{"compound": "CaF2", "space_group": "Fm-3m", "system": "Na on Ca's site", "method": "r²SCAN", "Bader charge on Na for defect charge state q = -1 [e]": 0.91}